{"compound": "amorphous-phase GeSe2", "system": "reaction Se-Se + HCl → Se-Cl + H-Se of one molecule with one Se-Se bond, at one 2.4 Å bond picked for a low transition state, with the attacked Se bonded to 1 Ge and 1 Se, and the leaving Se to 1 Ge and 1 Se at an angle of 94° to the bond, with the molecule beside it, before it reacts", "method": "r2SCAN+rVV10", "remark": "a learned potential made the glass", "net Bader charge of the selenium atom under attack [e]": -0.18, "Bader charge on the leaving Se atom [e]": -0.26, "net Bader charge on the reacting molecule's Cl [e]": -0.42, "Bader charge of the transferred hydrogen [e]": 0.32}
{"compound": "amorphous-phase As2Se3", "system": "reaction Se-Se + HCl → Se-Cl + H-Se of one molecule with one Se-Se bond, at one 2.35 Å bond picked for a low transition state and for a low product, with the attacked Se bonded to 1 Se and 1 As, and the leaving Se to 1 Se and 1 As at an angle of 92° to the bond, before the molecule comes", "method": "r2SCAN+rVV10", "remark": "a learned potential made the glass", "net Bader charge of the selenium atom under attack [e]": -0.18, "Bader charge on the leaving Se atom [e]": -0.17}